Task: estimate the r²SCAN result for Cu2In3 [C2/m].
Answer: minimum first-shell coordination distance d_min of In 2.721 Å and maximum first-shell bond length around indium 2.768 Å

Q: What does GGA-PBE give for In2AlGaMg2O8 [Pm]?
A: The minimum first-shell coordination distance d_min of In is 2.203 Å and the maximum first-shell bond length around indium is 2.242 Å.

Task: estimate the GGA-PBE result for Mg3In3Si2 [Pm].
Answer: minimum first-shell coordination distance d_min of In 2.734 Å and maximum first-shell bond length around indium 3.580 Å

Task: estimate the r²SCAN result for Ag2Cu3InSn2 [Pm].
Answer: minimum first-shell coordination distance d_min of In 2.737 Å and maximum first-shell bond length around indium 3.111 Å

Q: What does GGA-PBE give for InGa3Al2N6 [Cm]?
A: The minimum first-shell coordination distance d_min of In is 2.103 Å and the maximum first-shell bond length around indium is 2.155 Å.

Task: estimate the GGA-PBEsol result for In2Ga3AlAs6 [Cm].
Answer: minimum first-shell coordination distance d_min of In 2.577 Å and maximum first-shell bond length around indium 2.621 Å

Q: What does GGA-PBE give for Nb2CoInS2 [Pm]?
A: The minimum first-shell coordination distance d_min of In is 2.570 Å and the maximum first-shell bond length around indium is 2.925 Å.

Task: estimate the r²SCAN result for AgIn [C2/m].
Answer: minimum first-shell coordination distance d_min of In 2.850 Å and maximum first-shell bond length around indium 3.102 Å